Computed values

tetragonal FeHfInRh in P4<sub>2</sub>/mmc, No. 131 by r²SCAN → volumetric mass density 11.93 g cm⁻³, nearest-neighbor distance averaged over all atoms 2.734 angstrom